Simulation summary

We ran DFT-LDA on the (110) tetragonal zinc(II) oxide surface (I4/m, no. 87) (11.6 Å thick layer) (remark: doubtful: it includes the strain energy of another functional's geometry) and found that its surface energy is 0.6 J/m2.

When the (100) surface of Mo2N (Pmmn) (4.3 Å film) is calculated with GGA-PBEsol, the surface energy is 2.9 J/m2.

We ran MACE-MPA-0 (machine-learned potential) on the (110) cubic MgScRhZn surface (F-43m, no. 216) (6.8 Å thick layer) and found that its surface energy is 1.1 J/m2.

We ran GGA-PBEsol on the (10-11) rhombohedral Ag4In surface (R-3m, no. 166) (10.3 Å thick layer) and found that its surface energy is 0.7 J/m2.

When the (101) tetragonal TaNb4Ga3 surface (I4/mcm, no. 140) (9.1 Å thick layer) is calculated with PET-OMAD-S (machine-learned potential), the surface energy is 2.2 J/m2.

When the (110) tetragonal TiTaIn2 surface (P4/mmm, no. 123) (6.2 Å thick layer) is calculated with r²SCAN, the surface energy is 1.4 J/m2.

We ran PET-OMat-S (machine-learned potential) on the (101) surface of CoCu8 (I4/mmm) (9.7 Å film) and found that its surface energy is 1.8 J/m2.

When the (101) surface of Zr4Ag (I4/mmm) (9.4 Å film) is calculated with rev-vdW-DF2 (remark: doubtful: it includes the strain energy of another functional's geometry), the surface energy is 1.9 J/m2.

We ran EAM (force field) on the (010) surface of Ta2Ni5 (Ibam) (10.9 Å film) and found that its surface energy is 2.1 J/m2.

When the (001) face of cattierite (cobalt disulfide) (5.4 Å thick layer) is calculated with GGA-PBEsol, the surface energy is 0.6 J/m2.

We ran HSE on the (100) orthorhombic BaGa2Si2 surface (Cmcm, no. 63) (8.5 Å thick layer) (remark: doubtful: it includes the strain energy of another functional's geometry) and found that its surface energy is 0.7 J/m2.

We ran r²SCAN on the (100) monoclinic CASN surface (P21, no. 4) (14.7 Å thick layer) and found that its surface energy is 1.6 J/m2.